DFT results

Compound & Space group & Functional & Permittivity at 633 nm (ε1) & Permittivity at 633 nm (ε2) \\
\hline
Sr2Ni3ZnGe4 & P-4m2 & r2SCAN & -5.3 & 10 \\
La2PtCu4Ge3 & P-4m2 & r2SCAN & -4.4 & 17 \\
ZnIn5S8 & F-43m & r2SCAN & 5.1 & 0.24 \\
Ba$_{2}$Pd$_{4}$In$_{5}$ & Fmmm, no. 69 & r2SCAN & -9.6 & 9.4 \\
CaAu$_{4}$ZnGa$_{2}$ & R-3m, no. 166 & r2SCAN & -12 & 18 \\
Hf$_{6}$MoSb$_{2}$ & P-62m, no. 189 & r2SCAN & 2.3 & 19 \\
La$_{2}$Pd$_{4}$Zn$_{3}$In & P-4m2, no. 115 & r2SCAN & -7.0 & 11 \\
Co2Ni9Zn & P4/mmm & r2SCAN & -12 & 23 \\
ScRhIrGa & Pmmm & r2SCAN & 5.6 & 19 \\
Ti2P & I4/mmm & r2SCAN & -5.1 & 19 \\
La$_{2}$Ga$_{3}$Al$_{2}$ & Cmcm, no. 63 & r2SCAN & -2.6 & 27 \\
TaNb$_{2}$Al$_{2}$ & P4/mbm, no. 127 & r2SCAN & 4.6 & 18 \\
TiPt$_{2}$Zn$_{3}$ & C2/m, no. 12 & r2SCAN & 8.8 & 26 \\
CrSi2-type HfSn$_{2}$ & - & r2SCAN & -0.27 & 26 \\
YbSn & P4/mmm, no. 123 & r2SCAN & -3.4 & 13 \\
LaScGa$_{3}$ & Cmcm, no. 63 & r2SCAN & 1.3 & 17 \\
Ca2Ga3Al4Ge & P-4m2 & r2SCAN & 8.6 & 28 \\
SrPt$_{2}$Al$_{3}$ & C2/m, no. 12 & r2SCAN & -12 & 13 \\
TiCu$_{2}$Au$_{3}$ & P4/mmm, no. 123 & r2SCAN & -7.1 & 15 \\
CaMg$_{3}$Zn$_{8}$ & R3m, no. 160 & r2SCAN & -20 & 27 \\
Ag$_{5}$F & Cm, no. 8 & r2SCAN & -7.4 & 5.7 \\
Mg$_{4}$Sn$_{2}$Bi & P2$_{1}$/m, no. 11 & r2SCAN & -9.4 & 25 \\
Zr2Pt3Au3 & R32 & r2SCAN & 8.6 & 23 \\
Mg$_{2}$Ga & P-62m, no. 189 & r2SCAN & -19 & 46 \\
CaYPt$_{4}$Si$_{4}$ & P4mm, no. 99 & r2SCAN & -6.2 & 11 \\
HfNb$_{2}$Ir & F-43m, no. 216 & r2SCAN & -1.4 & 27 \\
CaYMgAl & F-43m, no. 216 & r2SCAN & -3.1 & 21 \\
Mg$_{5}$AgIn$_{8}$ & I-4, no. 82 & r2SCAN & -33 & 25 \\
LaPt$_{2}$Zn$_{5}$ & Immm, no. 71 & r2SCAN & -15 & 16 \\
Ba2Ag4ZnIn3 & P-4m2 & r2SCAN & -11 & 14 \\
Au$_{8}$GaGe$_{2}$ & P2/m, no. 10 & r2SCAN & -19 & 17 \\
Sc$_{6}$Ag$_{5}$Al & Cmmm, no. 65 & r2SCAN & -1.8 & 9.4 \\